Calculated properties

formula; system; theory; remark; total ionization cross section at an incident electron energy of 500 eV [Å²]; total ionization cross section at an incident electron energy of 1000 eV [Å²]
gaseous WF6; name: tungsten hexafluoride; binary-encounter-Bethe (BEB) theory on G0W0 levels//ωB97X-D3(BJ); not checked against measurements; 6.67; 4.28